Compound  Space group  Case  measured  Functional  Remark  Result
NiFe  Pm3̄m  -  -  PET-OMat-S (machine-learned potential)  -  relative energy E_rel (reference: P4/nmm structure) 104.6 meV per atom
InAlO₃  C2/m  -  -  GGA-PBEsol  -  volume 10.9 Å³/atom
AgGaOS  R3m  -  -  DFT-LDA  -  average DOS within approximately ±0.2 eV of the Fermi level 0.119 states/eV per atom
MgCo3O4  P3m1  -  -  PET-OMat-S (machine-learned potential)  -  modulus of rigidity (Hill average) 27.11 GPa; E_Hill 76.02 GPa; C11 176.4 GPa; C12 128.8 GPa; C13 98.76 GPa; C33 165.6 GPa
perovskite-type Mn4C  Pm-3m  -1% biaxial strain in the (111) plane  -  GGA-PBE  doubtful  volume 10.6 Å³/atom
BaCaHf₂O₆  Pmm2  in the BaCaTi₂O₆ lattice  -  GGA-PBEsol  -  nearest-neighbor distance averaged over all atoms 2.070 Å; mean Hf-site bond distance (CN = 6) 1.971 Å
CdZnS₂  P4̄m2  -  -  TASK  -  theoretical min. direct gap 2.876 eV
GaAlN2  P3m1  -  -  revPBE+D3(BJ)  -  theoretical min. direct gap 2.778 eV
Al₄B₃P₇  Cm  -0.5% biaxial strain parallel to (001)  -  HSE06@PBE  -  theoretical min. direct gap 1.644 eV
Zr₂Pd₅Zn₅  Cm  -1.6% biaxial strain parallel to (001)  -  GGA-PBE  -  length of lattice vector a 8.960 Å; lattice parameter b 5.139 Å; unit-cell edge length c 8.872 Å; D_calc 8.884 g/cm3; nearest-neighbor distance averaged over all atoms 2.641 Å; shortest bond length from Pd to its first coordination sphere 2.494 Å
WTiO₄  I4̄m2  +3% biaxial strain parallel to (001)  -  DFT-LDA  -  theoretical energy band gap 0.00 eV
anatase (TiO₂)  -  -  a = 3.776, c = 9.486 Å (anatase), density 3.9 g/cm³ (anatase)  GGA-PBEsol  -  length of lattice vector a 3.773 Å; unit-cell edge length c 9.564 Å; D_calc 3.896 g/cm3; nearest-neighbor distance averaged over all atoms 1.930 Å; shortest bond length from O to its first coordination sphere 1.930 Å; longest O–X distance (X = first-shell neighbor) 1.985 Å